We ran optB86b-vdW on KAgBr2 (space group R-3m, no. 166) and found that its mass density is 4.45 g/cm^3 and its formation energy ΔEcp relative to the most competing phases is 33 meV atom⁻¹.
When melilite-type Na2LiBe2F7 is calculated with r2SCAN meta-GGA, the mass density is 2.49 g/cm^3, the formation energy ΔEcp relative to the most competing phases is 4 meV atom⁻¹ and the E_coh per atom is 4.77 eV per atom.
When Cd6Ti6TeO20 (space group P1) is calculated with r2SCAN meta-GGA, the mass density is 5.88 g/cm^3, the formation energy ΔEcp relative to the most competing phases is 53 meV atom⁻¹ and the E_coh per atom is 5.20 eV per atom.
When WPdP8 (space group P-1) is calculated with r2SCAN meta-GGA, the mass density is 5.17 g/cm^3, the formation energy ΔEcp relative to the most competing phases is 253 meV atom⁻¹, the E_coh per atom is 3.96 eV per atom and the electronic DOS g(EF) is 0.23 per eV per atom.
When Te2I (space group Pmmm) is calculated with optB86b-vdW, the mass density is 6.16 g/cm^3, the formation energy ΔEcp relative to the most competing phases is 82 meV atom⁻¹ and the electronic DOS g(EF) is 0.52 per eV per atom. Experiment gives Te2I (Pnma) a density of 5.88 g/cm³ (single crystal, X-ray density, X-ray diffraction).
We ran r2SCAN meta-GGA on Ga3O3(PO4) (space group R3m, no. 160) and found that its mass density is 4.81 g/cm^3, its formation energy ΔEcp relative to the most competing phases is -2 meV atom⁻¹ and its E_coh per atom is 5.10 eV per atom. Experimentally, Ga3O3(PO4) (R3m) has a density of 4.807 g/cm³ (single crystal, 293 K, X-ray density, single-crystal XRD).
We ran r²SCAN+rVV10 on KPO2Br2 (space group C2/c, no. 15) and found that its mass density is 2.93 g/cm^3, its formation energy ΔEcp relative to the most competing phases is 51 meV atom⁻¹ and its E_coh per atom is 3.88 eV per atom.
When Nb5B8F2 (space group R-3m) is calculated with r2SCAN meta-GGA, the mass density is 6.05 g/cm^3, the formation energy ΔEcp relative to the most competing phases is 168 meV atom⁻¹, the E_coh per atom is 6.60 eV per atom and the electronic DOS g(EF) is 0.33 per eV per atom.
When CaYbIn4 (space group P-6m2) is calculated with r2SCAN meta-GGA, the mass density is 6.99 g/cm^3, the formation energy ΔEcp relative to the most competing phases is 2 meV atom⁻¹, the E_coh per atom is 2.87 eV per atom and the electronic DOS g(EF) is 0.21 per eV per atom.
We ran r2SCAN meta-GGA on UTiV2O10 (space group C2/c) and found that its mass density is 5.26 g/cm^3, its formation energy ΔEcp relative to the most competing phases is -6 meV atom⁻¹ and its E_coh per atom is 6.33 eV per atom.
When Mg2Ir3Sn (space group P63/mmc) is calculated with r2SCAN meta-GGA, the mass density is 11.83 g/cm^3, the formation energy ΔEcp relative to the most competing phases is 154 meV atom⁻¹, the E_coh per atom is 4.95 eV per atom and the electronic DOS g(EF) is 0.73 per eV per atom.
We ran r2SCAN meta-GGA on SrNi2B2N (space group I4/mmm, no. 139) and found that its mass density is 5.94 g/cm^3, its formation energy ΔEcp relative to the most competing phases is 100 meV atom⁻¹, its E_coh per atom is 5.33 eV per atom and its electronic DOS g(EF) is 0.51 per eV per atom.
We ran r2SCAN meta-GGA on IrPd6Pt9P2 (space group C2/m, no. 12) and found that its mass density is 16.40 g/cm^3, its formation energy ΔEcp relative to the most competing phases is 39 meV atom⁻¹, its E_coh per atom is 5.17 eV per atom and its electronic DOS g(EF) is 0.85 per eV per atom.
When SrBeSbH (space group P3m1, no. 156) is calculated with r²SCAN+rVV10, the mass density is 4.81 g/cm^3, the formation energy ΔEcp relative to the most competing phases is -98 meV atom⁻¹ and the E_coh per atom is 3.49 eV per atom.
We ran r2SCAN meta-GGA on NbON (space group I41md) and found that its mass density is 5.17 g/cm^3, its formation energy ΔEcp relative to the most competing phases is 87 meV atom⁻¹ and its E_coh per atom is 6.57 eV per atom.
When Li2PbGeS4 (space group P4_122, no. 91) is calculated with r2SCAN meta-GGA, the mass density is 4.54 g/cm^3, the formation energy ΔEcp relative to the most competing phases is 181 meV atom⁻¹ and the E_coh per atom is 3.48 eV per atom. As measured, Li2PbGeS4 (tetragonal, I-42m) has a density of 4.244 g/cm³ (173 K, calculated from X-ray cell).
We ran r²SCAN+rVV10 on LiBa2Mg2Sb3 (space group P6_3/mmc, no. 194) and found that its mass density is 4.52 g/cm^3 and its E_coh per atom is 3.29 eV per atom.
We ran r²SCAN+rVV10 on trizirconium tetranitride (space group R-3m, no. 166) and found that its mass density is 6.39 g/cm^3, its formation energy ΔEcp relative to the most competing phases is 50 meV atom⁻¹ and its E_coh per atom is 7.13 eV per atom. In the lab, Zr3N4 (phase not stated) shows a density of 5.9 g/cm³.
We ran r²SCAN+rVV10 on CsK2Au3Sb2 (space group R-3m) and found that its mass density is 6.98 g/cm^3, its formation energy ΔEcp relative to the most competing phases is -18 meV atom⁻¹ and its E_coh per atom is 3.00 eV per atom.
We ran r²SCAN+rVV10 on NbTeI (space group R3m, no. 160) and found that its mass density is 6.59 g/cm^3, its formation energy ΔEcp relative to the most competing phases is 10 meV atom⁻¹ and its E_coh per atom is 4.19 eV per atom.
We ran r2SCAN meta-GGA on Na6BiTeF (space group F-43m) and found that its mass density is 3.70 g/cm^3 and its E_coh per atom is 2.49 eV per atom.
We ran r2SCAN meta-GGA on BiAuTe (space group Pca2_1, no. 29) and found that its mass density is 9.74 g/cm^3, its formation energy ΔEcp relative to the most competing phases is 56 meV atom⁻¹ and its E_coh per atom is 2.76 eV per atom.
We ran r2SCAN meta-GGA on dimolybdenum phosphide (space group Pmmn, no. 59) and found that its mass density is 8.30 g/cm^3, its E_coh per atom is 5.18 eV per atom and its electronic DOS g(EF) is 0.595 per eV per atom.
We ran r2SCAN meta-GGA on Pt3Al5Si (space group P3m1, no. 156) and found that its mass density is 8.20 g/cm^3, its formation energy ΔEcp relative to the most competing phases is 14 meV atom⁻¹, its E_coh per atom is 5.32 eV per atom and its electronic DOS g(EF) is 0.34 per eV per atom.